[hybrid DFT (HSE06)] GaN (gallium mononitride), complex of a Sn-for-Ga substitution and a Mn-for-Ga substitution, charge +1, spin 2, about C1 symmetry, nucleus: N with 2 Ga at 1.94 to 1.95 Å, 1 Sn at 2.02 Å and 1 Mn at 2.06 Å, 2.06 Å from the atom with the most spin: isotropic ¹⁴N hyperfine coupling a = 5.24 MHz, axial ¹⁴N hyperfine coupling b (A∥ = a + 2b) = 0.79 MHz, quadrupole coupling eQVzz/h of ¹⁴N = -1.60 MHz, field-gradient asymmetry η = 0.81, net spin on the atom (in its Voronoi cell) = 0.079 electrons, net s spin on the atom (in its PAW sphere) = 0.007 electrons
[hybrid DFT (HSE06)] AlN (aluminium nitride), complex of a Ge-for-Al substitution and a Ca-for-Al substitution, charge -1, spin 1/2, about C1 symmetry, nucleus: N with 3 Al at 1.86 to 1.87 Å and 1 Ge at 1.97 Å, 1.97 Å from the atom with the most spin (remark: this charge is never the stable one): isotropic ¹⁴N hyperfine coupling a = 69.9 MHz, axial ¹⁴N hyperfine coupling b (A∥ = a + 2b) = 7.06 MHz, quadrupole coupling eQVzz/h of ¹⁴N = 1.22 MHz, field-gradient asymmetry η = 0.67, net spin on the atom (in its Voronoi cell) = 0.154 electrons, net s spin on the atom (in its PAW sphere) = 0.023 electrons
[hybrid DFT (HSE06)] beta-trisilicon tetranitride, complex of a Mg-for-Si substitution and a B-for-Si substitution, charge -2, spin 1/2, about Cs symmetry, nucleus: N with 3 Si at 1.72 to 1.76 Å, 2.87 Å from the atom with the most spin, mean of 2 alike: isotropic ¹⁴N hyperfine coupling a = 3.60 MHz, axial ¹⁴N hyperfine coupling b (A∥ = a + 2b) = 2.86 MHz, quadrupole coupling eQVzz/h of ¹⁴N = -1.87 MHz, field-gradient asymmetry η = 0.02, net spin on the atom (in its Voronoi cell) = 0.047 electrons, net s spin on the atom (in its PAW sphere) = 0.002 electrons
[PBEsol on HSE06 geometries] h-boron nitride, complex of antisite N on the B sublattice and an Al-for-B substitution, at the measured lattice, charge -1, spin 1/2, about C1 symmetry, nucleus: N with 3 N at 1.42 to 1.48 Å, part of the defect, 4.41 Å from the atom with the most spin (remark: this charge is never the stable one; a lower, rearranged state exists): isotropic ¹⁴N hyperfine coupling a = 2.10 MHz, axial ¹⁴N hyperfine coupling b (A∥ = a + 2b) = 0.06 MHz, quadrupole coupling eQVzz/h of ¹⁴N = -7.50 MHz, net spin on the atom (in its Voronoi cell) = 0.001 electrons
[DD-PBE0 on HSE06 geometries] bixbyite diindium trioxide (space group Ia-3), complex of a N-for-O substitution and a Mg-for-In substitution, charge +1, spin 1/2, on the In site with 6 O at a mean 2.19 Å, about C1 symmetry, nucleus: N with 1 O at 1.37 Å, 2 In at 2.27 to 2.29 Å and 1 Mg at 2.34 Å, part of the defect and with the most spin: isotropic ¹⁴N hyperfine coupling a = 28.2 MHz, axial ¹⁴N hyperfine coupling b (A∥ = a + 2b) = 34.6 MHz, quadrupole coupling eQVzz/h of ¹⁴N = -5.70 MHz, net spin on the atom (in its Voronoi cell) = 0.677 electrons
[r²SCAN on HSE06 geometries] rutile tin(IV) oxide, complex of a N-for-O substitution and a N-for-O substitution, charge +2, spin 1, about C1 symmetry, nucleus: N with 1 N at 1.28 Å and 2 Sn at 2.12 to 2.34 Å, part of the defect and with the most spin (remark: in a test radical the isotropic part was over 25% off the all-electron value): isotropic ¹⁴N hyperfine coupling a = 28.7 MHz, axial ¹⁴N hyperfine coupling b (A∥ = a + 2b) = -12.0 MHz
[hybrid DFT (HSE06)] Si2N2O (disilicon dinitride oxide) (space group Cmc21), complex of a P-for-Si substitution and a B-for-Si substitution, charge +1, spin 1/2, about C1 symmetry, nucleus: N with 1 B at 1.66 Å and 2 Si at 1.81 to 1.82 Å, with the most spin (remark: not fully relaxed): isotropic ¹⁴N hyperfine coupling a = 31.6 MHz, axial ¹⁴N hyperfine coupling b (A∥ = a + 2b) = 38.6 MHz, quadrupole coupling eQVzz/h of ¹⁴N = 3.91 MHz, field-gradient asymmetry η = 0.14, net spin on the atom (in its Voronoi cell) = 0.808 electrons, net s spin on the atom (in its PAW sphere) = 0.021 electrons